Calculated properties

Formula & Space group & Case & Method & Remark & Result \\
\hline
GdRhSi & Pnma & (110) face, 3.7 Å film & HISS & - & magnetic moment 2.42 μB per atom \\
Zn$_{2}$CdO$_{3}$ & Cmc2$_{1}$ & (110) face, 10.1 Å film & LDA+U & doubtful: it includes the strain energy of another functional's geometry & surface energy 1.13 J/m² \\